Computed values

cesium cerium chloride Cs2CeCl6 [Fm-3m], (111) surface plane, 18.3 Å thick film / HSE / surface energy 0.04 J/m^2
palladium boride Pd2B [Pnnm], (110) surface plane, 10.4 Å thick film / PET-OMat-S (machine-learned potential) / surface energy 1.22 J/m^2
scandium cobalt sulfide Sc7Co2S2 [Imm2], (010) surface plane, 20.3 Å thick film / PET-OMat-S (machine-learned potential) / surface energy 1.67 J/m^2
intermetallic WNi8(001) slab [I4/mmm], 7.1 Å thick film / r²SCAN / surface energy 2.81 J/m^2
Bi3SbTe2(010) slab [C2/c], 13.9 Å thick film / SevenNet-0 (machine-learned potential) / surface energy 0.15 J/m^2
Rb2NbF2Br4 [C2/m], (110) surface, 11.9 Å film / GGA-PBEsol / surface energy 0.06 J/m^2
W(311) slab [Pm-3n], 4.4 Å thick film / HSE (remark: doubtful: it includes the strain energy of another functional's geometry) / surface energy 3.85 J/m^2 [experiment: W (Im-3m): mean surface energy 2.9 J/m² (crystal-vapor)]
BeZn4Se3Te2 [Imm2], (100) surface, 6.1 Å film / DFT-LDA (remark: doubtful: it includes the strain energy of another functional's geometry) / surface energy 0.49 J/m^2
cadmium zinc selenide Cd2ZnSe3 [P3m1], (11-20) surface plane, 10.5 Å thick film / r2SCAN+rVV10 / surface energy 0.45 J/m^2
intermetallic Pt5Cu(010) slab [Cmmm], 11.6 Å thick film / EAM (force field) / surface energy 2.46 J/m^2
TiFeCuAl [F-43m], (110) surface, 16.6 Å film / GGA-PBEsol / surface energy 2.13 J/m^2
FeIr4Rh3 [C2/m], (010) surface, 6.7 Å film / GGA-PBEsol / surface energy 3.05 J/m^2